According to DD-RSH-CAM, GaTlCl2F4 (space group C2/m, no. 12) has a calculated band gap of 4.31 eV.
According to DFT-LDA, ZnCuCa4 (space group P4/mmm, no. 123) has a calculated band gap of 0.00 eV.
According to HSE12, ZrTi (space group P-6m2) (1 + 1 superlattice) has a calculated band gap of 0.00 eV.
At the r²SCAN+D3(BJ) level, Cu2MoBr6 (space group R-3) (+2.4% biaxial strain in the (0001) plane) shows a lowest optical phonon at the zone centre (negative if imaginary) of 44.33 cm⁻¹.
According to DFT-LDA, ZnCd2SeTe2 (space group P3m1) has a shear modulus (Hill average) of 16.17 GPa, a Young's modulus (Hill average) of 43.81 GPa, an elastic constant C11 of 71.45 GPa, an elastic constant C12 of 37.71 GPa, an elastic constant C13 of 36.55 GPa and an elastic constant C33 of 88.82 GPa.
At the r²SCANh level, TiGe2O6 (space group P-31m) shows a calculated smallest direct gap of 3.786 eV.
According to r2SCAN meta-GGA, GaNiRuZr (space group F-43m, no. 216) has a volume of 14.8 Å³/atom.
At the vdW-DF-cx level, MoWS4 (space group P-6m2, no. 187) shows a volume of 17.6 Å³/atom.